Computed values

r²SCAN predicts that cubic TiS2 in Fd-3m (+2.25% shear strain between [110] and [001]) (remark: without LO-TO splitting) has an ω_max(Γ) of 383 cm^-1.

GGA-PBEsol predicts that Mg4CdSTe4 in Imm2 has a heat of formation of -0.8 eV atom⁻¹.